Computed values

[LDA] Ca₂Pd₃Ag (R3̄m, No. 166): density of states within about 0.2 eV of the Fermi energy = 0.432 states/eV per atom
[r2SCAN+SOC] NbRu₂ (I4/mmm, No. 139), on the lattice of MoRu2: density of states within about 0.2 eV of the Fermi energy = 0.834 states/eV per atom, average electron speed at the Fermi level = 4.259 10⁵ m/s
[PBEsol] SrPt2Cd3 (P6/mmm): density of states within about 0.2 eV of the Fermi energy = 0.375 states/eV per atom, isotropic shear modulus μ (Hill approximation) = 35.81 GPa, Young's modulus E in the Hill approximation = 94.86 GPa, elastic modulus C11 = 115.7 GPa, elastic modulus C12 = 55.95 GPa, elastic modulus C13 = 79.73 GPa
[EV93] MnFePd (I4mm, No. 107) (remark: not the ground state): density of states within about 0.2 eV of the Fermi energy = 0.607 states/eV per atom, average electron speed at the Fermi level = 3.282 10⁵ m/s, spin polarization around the Fermi energy = -51.37 %, maximum local spin moment = 3.540 μB
[PBEsol] Hf3VC4 (Pm-3m): density of states within about 0.2 eV of the Fermi energy = 0.326 states/eV per atom, isotropic shear modulus μ (Hill approximation) = 188.9 GPa, Young's modulus E in the Hill approximation = 454.7 GPa, elastic modulus C11 = 545.3 GPa, elastic modulus C12 = 110.7 GPa, elastic modulus C44 = 172.1 GPa
[r2SCAN+SOC] L12 HfPt3 (Pm-3m): density of states within about 0.2 eV of the Fermi energy = 0.054 states/eV per atom
[PBEsol] LaAg₂Ga₂ (I4/mmm, No. 139): density of states within about 0.2 eV of the Fermi energy = 0.562 states/eV per atom, isotropic shear modulus μ (Hill approximation) = 33.44 GPa, Young's modulus E in the Hill approximation = 89.02 GPa, elastic modulus C11 = 137.9 GPa, elastic modulus C12 = 44.71 GPa, elastic modulus C13 = 77.10 GPa
[r2SCAN] In₂AgZn (P4mm, No. 99): density of states within about 0.2 eV of the Fermi energy = 0.353 states/eV per atom, directionally averaged bare plasma frequency = 9.026 eV, in-plane Drude plasma frequency = 9.581 eV, intraband plasma energy for polarisation parallel to the c axis = 7.798 eV, direction-averaged ρλ = 8.598 10⁻¹⁶ Ω m², bulk resistivity × MFP, basal plane = 7.728 10⁻¹⁶ Ω m²
[HSE06] TiMoCAs (P6̄m2, No. 187): density of states within about 0.2 eV of the Fermi energy = 0.301 states/eV per atom
[LDA] PtCu₃ (R3̄m, No. 166): density of states within about 0.2 eV of the Fermi energy = 0.339 states/eV per atom, average electron speed at the Fermi level = 8.578 10⁵ m/s
[LDA] SrRhGa (P4/nmm, No. 129): density of states within about 0.2 eV of the Fermi energy = 0.303 states/eV per atom
[r2SCAN+rVV10] GeSn₈C (R3m, No. 160): density of states within about 0.2 eV of the Fermi energy = 0.206 states/eV per atom
[optB88-vdW] Ca₂La₂Ir (P4/mmm, No. 123): density of states within about 0.2 eV of the Fermi energy = 0.842 states/eV per atom
[r2SCAN+D3(BJ)] ordered In₂S₀.₅Se₂.₅ (C2/m, No. 12): density of states within about 0.2 eV of the Fermi energy = 0.067 states/eV per atom
[PBEsol] Mg6In2O (P4/mmm) (remark: doubtful: the average over energy may be far from the value at the Fermi level itself, and can even change the other way): density of states within about 0.2 eV of the Fermi energy = 0.305 states/eV per atom
[vdW-DF3-opt1] IrRhIn₂ (P4/mmm, No. 123): density of states within about 0.2 eV of the Fermi energy = 0.444 states/eV per atom, average electron speed at the Fermi level = 4.895 10⁵ m/s
[r2SCAN+SOC] Nb₃TiRh₂ (P4mm, No. 99), on the lattice of Hf3TiRh2: density of states within about 0.2 eV of the Fermi energy = 1.115 states/eV per atom
[LDA] Mg₄Pt₂InAl (P6̄m2, No. 187): density of states within about 0.2 eV of the Fermi energy = 0.312 states/eV per atom
[LDA] MoCu₄ (I4/mmm, No. 139): density of states within about 0.2 eV of the Fermi energy = 0.411 states/eV per atom
[r2SCAN] Ta₂Si₃C₅ (P3m1, No. 156), -1.5% uniaxial strain along [0001]: density of states within about 0.2 eV of the Fermi energy = 0.269 states/eV per atom, strain-induced change in total energy = 2.967 meV per atom, σ (uniaxial, tension positive) = -5.450 GPa
[HISS] Ru₆GeSi₂ (P6̄2m, No. 189), on the lattice of Pd6GeSi2 (remark: doubtful: the cell isn't fully relaxed): density of states within about 0.2 eV of the Fermi energy = 0.419 states/eV per atom, spin polarization around the Fermi energy = -10.92 %, maximum local spin moment = 1.534 μB
[r2SCAN] Sn₄O₅ (I4/m, No. 87): density of states within about 0.2 eV of the Fermi energy = 0.353 states/eV per atom
[HSEsol] AgSn₂ (P6₃/mmc, No. 194), on the lattice of AgIn2: density of states within about 0.2 eV of the Fermi energy = 0.360 states/eV per atom
[rev-vdW-DF2] Ta₂WMoAs₄ (Amm2, No. 38): density of states within about 0.2 eV of the Fermi energy = 0.420 states/eV per atom
[rev-vdW-DF2] Zr₂N (I4₁/amd, No. 141), +4.5% biaxial strain in the (001) plane: density of states within about 0.2 eV of the Fermi energy = 0.590 states/eV per atom, strain-induced change in total energy = 61.52 meV per atom, avg. in-plane stress (+ = tension) = 11.79 GPa
[LDA (VWN)] AgZr2Al (P4/mmm), on the lattice of MgZr2Al: density of states within about 0.2 eV of the Fermi energy = 0.958 states/eV per atom, average electron speed at the Fermi level = 3.671 10⁵ m/s
[r2SCAN-L] PtLiZn (I4mm), on the lattice of PtAuZn: density of states within about 0.2 eV of the Fermi energy = 0.270 states/eV per atom, average electron speed at the Fermi level = 8.257 10⁵ m/s
[r2SCAN] Ag₂HfP₂ (P3̄m1, No. 164): density of states within about 0.2 eV of the Fermi energy = 0.053 states/eV per atom
[PBEsol] FePbF₆ (Fm3̄m, No. 225): density of states within about 0.2 eV of the Fermi energy = 0.243 states/eV per atom, spin polarization around the Fermi energy = 100 %, isotropic shear modulus μ (Hill approximation) = 22.28 GPa, Young's modulus E in the Hill approximation = 58.83 GPa, maximum local spin moment = 3.354 μB, VRH Poisson's ratio = 0.320
[AM05] BaSrCu₃O₅ (Amm2, No. 38), -2% biaxial strain in the (001) plane: density of states within about 0.2 eV of the Fermi energy = 0.328 states/eV per atom, strain-induced change in total energy = 6.184 meV per atom, avg. in-plane stress (+ = tension) = -3.605 GPa
[HSE06] Sc₃TiBi₂P₂ (P3m1, No. 156): density of states within about 0.2 eV of the Fermi energy = 0.577 states/eV per atom
[WC] CaAlF₆ (Fm3̄m, No. 225): density of states within about 0.2 eV of the Fermi energy = 1.392 states/eV per atom